Computed values

| crystal | symmetry | theory | result |
|---|---|---|---|
| La12Ni6In | Im-3, No. 204 | r2SCAN meta-GGA | closest Ni–Ni contact distance 2.56 Å; nearest-neighbour La–Ni distance 2.76 Å; nearest-neighbour La–In distance 3.69 Å |
| ScHfAl6 | P4/mmm | r2SCAN meta-GGA | closest Al–Al contact distance 2.88 Å; nearest-neighbour Hf–Al distance 2.88 Å; nearest-neighbour Sc–Al distance 2.88 Å |
| Y4IrPd3 | P4/mmm, No. 123 | r2SCAN meta-GGA | nearest-neighbour Y–Ir distance 2.96 Å; nearest-neighbour Y–Pd distance 3.01 Å |
| Ba3Al2N4 | C2/c, No. 15 | r2SCAN meta-GGA | nearest-neighbour Al–N distance 1.92 Å; nearest-neighbour Ba–N distance 2.70 Å |
| CaHfZr2N4 | Imma, No. 74 | r2SCAN meta-GGA | nearest-neighbour Zr–N distance 2.24 Å; nearest-neighbour Hf–N distance 2.29 Å; nearest-neighbour Ca–N distance 2.36 Å |
| Na2Li5Sn4 | R-3m | r2SCAN meta-GGA | closest Li–Li contact distance 2.71 Å; closest Sn–Sn contact distance 2.78 Å; nearest-neighbour Li–Sn distance 2.82 Å; nearest-neighbour Na–Li distance 2.85 Å |
| Ba4ZrOs3O12 | R-3m, No. 166 | r2SCAN meta-GGA | nearest-neighbour Os–O distance 1.98 Å; nearest-neighbour Zr–O distance 2.08 Å; nearest-neighbour Ba–O distance 2.81 Å |
| Na6SbF12 | R-3, No. 148 | r2SCAN meta-GGA | nearest-neighbour Sb–F distance 1.90 Å; nearest-neighbour Na–F distance 2.20 Å |
| Tl2Ni3PtSe6 | P-3m1, No. 164 | r2SCAN meta-GGA | nearest-neighbour Ni–Se distance 2.34 Å; nearest-neighbour Pt–Se distance 2.51 Å; nearest-neighbour Tl–Ni distance 2.90 Å |
| Cu2InSn | Pmm2, No. 25 | r2SCAN meta-GGA | closest Cu–Cu contact distance 2.64 Å; nearest-neighbour Cu–Sn distance 2.66 Å; nearest-neighbour Cu–In distance 2.73 Å |
| C14H10F4I2N6 | P2_1/c, No. 14 | r2SCAN+rVV10 | nearest-neighbour H–N distance 1.01 Å; nearest-neighbour C–H distance 1.08 Å; nearest-neighbour C–N distance 1.32 Å; nearest-neighbour C–F distance 1.34 Å; closest C–C contact distance 1.38 Å; nearest-neighbour C–I distance 2.11 Å |
| YAu7Ga5 | Imm2, No. 44 | r2SCAN meta-GGA | nearest-neighbour Au–Ga distance 2.64 Å; nearest-neighbour Y–Au distance 2.88 Å |
| BaCa5Te6 | C2/m, No. 12 | r2SCAN+rVV10 | nearest-neighbour Ca–Te distance 3.10 Å; nearest-neighbour Ba–Te distance 3.37 Å |
| La4RuSe3 | P2/c, No. 13 | r2SCAN+rVV10 | nearest-neighbour La–Ru distance 2.73 Å; nearest-neighbour La–Se distance 3.03 Å |
| Gd2MgCrO6 | P-1 | r2SCAN+U | nearest-neighbour Cr–O distance 1.88 Å; nearest-neighbour Mg–O distance 2.01 Å; nearest-neighbour Gd–O distance 2.28 Å |
| SrPb2CdCl8 | P2/m, No. 10 | r2SCAN+rVV10 | nearest-neighbour Cd–Cl distance 2.64 Å; nearest-neighbour Sr–Cl distance 2.86 Å; nearest-neighbour Pb–Cl distance 2.88 Å |
| TiTa2W8 | C2/m | r2SCAN meta-GGA | closest W–W contact distance 2.72 Å; nearest-neighbour Ti–W distance 2.74 Å; nearest-neighbour Ta–W distance 2.76 Å |
| antiperovskite Mn3PtN | - | r2SCAN meta-GGA | nearest-neighbour Mn–N distance 2.00 Å; nearest-neighbour Mn–Pt distance 2.82 Å |
| SrLa2Ir | R-3m, No. 166 | r2SCAN meta-GGA | nearest-neighbour La–Ir distance 2.87 Å; closest Sr–Sr contact distance 4.25 Å |
| C15 TbMn2 | Fd-3m, No. 227 | r2SCAN meta-GGA | closest Mn–Mn contact distance 2.77 Å; nearest-neighbour Tb–Mn distance 3.25 Å |
| C8H10N4OS2 | P2_1, No. 4 | r2SCAN+rVV10 | nearest-neighbour H–N distance 1.02 Å; nearest-neighbour C–H distance 1.08 Å; nearest-neighbour C–O distance 1.23 Å; nearest-neighbour C–N distance 1.33 Å; nearest-neighbour C–S distance 1.65 Å |
| Cr4Fe5 | I4/mmm | r2SCAN meta-GGA | closest Cr–Cr contact distance 2.40 Å; closest Fe–Fe contact distance 2.46 Å |
| IrPtZn4Ge2 | P-6m2, No. 187 | r2SCAN meta-GGA | nearest-neighbour Ir–Ge distance 2.43 Å; nearest-neighbour Pt–Ge distance 2.43 Å; nearest-neighbour Ir–Zn distance 2.60 Å; nearest-neighbour Pt–Zn distance 2.66 Å |
| C24H36N2O6S2 | P-1, No. 2 | r2SCAN+rVV10 | nearest-neighbour H–N distance 1.03 Å; nearest-neighbour C–H distance 1.08 Å; closest C–C contact distance 1.36 Å; nearest-neighbour O–S distance 1.46 Å |
| BaEuI2F2 | P4mm, No. 99 | r2SCAN+rVV10 | nearest-neighbour Eu–F distance 2.55 Å; nearest-neighbour Ba–F distance 2.64 Å; nearest-neighbour Eu–I distance 3.45 Å; nearest-neighbour Ba–I distance 3.49 Å |
| Na4LiNi5O10 | C2/m, No. 12 | r2SCAN+U | nearest-neighbour Ni–O distance 1.89 Å; nearest-neighbour Li–O distance 2.20 Å; nearest-neighbour Na–O distance 2.27 Å |
| Ca3PtO6 | R-3, No. 148 | r2SCAN meta-GGA | nearest-neighbour Pt–O distance 1.96 Å; nearest-neighbour Ca–O distance 2.29 Å |
| CuPdPtSe4 | Imma, No. 74 | r2SCAN meta-GGA | nearest-neighbour Cu–Se distance 2.38 Å; nearest-neighbour Pt–Se distance 2.52 Å; nearest-neighbour Pd–Se distance 2.53 Å |
| NaPaN2 | R-3m, No. 166 | r2SCAN meta-GGA | nearest-neighbour Pa–N distance 2.31 Å; nearest-neighbour Na–N distance 2.72 Å |
| TiRhIrGa | I-4m2 | r2SCAN meta-GGA | nearest-neighbour Rh–Ga distance 2.66 Å; nearest-neighbour Ti–Ir distance 2.66 Å; nearest-neighbour Ti–Rh distance 2.66 Å |
| Ti6VRh5 | Immm, No. 71 | r2SCAN meta-GGA | nearest-neighbour Ti–V distance 2.62 Å; nearest-neighbour Ti–Rh distance 2.65 Å |
| Cs3AlSb2 | Ibam, No. 72 | r2SCAN+rVV10 | nearest-neighbour Al–Sb distance 2.76 Å; closest Cs–Cs contact distance 3.68 Å; nearest-neighbour Cs–Sb distance 3.70 Å |